crystal & space group & theory & remark & photon energy at α = 1 × 10⁴ cm⁻¹ [eV] \\
\hline
CsAs$_{2}$Te$_{4}$ & P1 & r2SCAN+rVV10 with independent particles and HSE06's gap, where absorption reaches 1 per μm & by direct transitions alone, 0.33 eV above the indirect gap & 1.44 \\
GaCuPrSrO$_{5}$ & Cc & r2SCAN with independent particles and HSE06's gap, where absorption reaches 1 per μm & by direct transitions alone, 0.72 eV above the indirect gap & 3.79 \\
TlAc3O6 & Cmc21 & r2SCAN with independent particles and HSE06's gap, where absorption reaches 1 per μm & by direct transitions alone, 0.20 eV above the indirect gap & 3.13 \\
γ-In$_{2}$Se$_{3}$ & - & r2SCAN+rVV10 with independent particles and HSE06's gap, where absorption reaches 1 per μm & - & 2.11 \\
Ag$_{2}$SrSiSe$_{4}$ & I222 & r2SCAN+rVV10 with independent particles and HSE06's gap, where absorption reaches 1 per μm & by direct transitions alone, 1.38 eV above the indirect gap & 2.35 \\
VTi$_{2}$O$_{4}$ & C2/c & r2SCAN+U with independent particles and r2SCAN+U's gap, where absorption reaches 1 per μm & - & 1.28 \\
Ga$_{2}$Te$_{3}$ & Cc & r2SCAN with independent particles and HSE06's gap, where absorption reaches 1 per μm & by direct transitions alone, 0.52 eV above the indirect gap & 1.82 \\
LaCrOSe2 & Pnma & an independent-particle absorption spectrum (r2SCAN, shifted to HSE06's gap) & by direct transitions alone, 0.48 eV above the indirect gap & 1.76 \\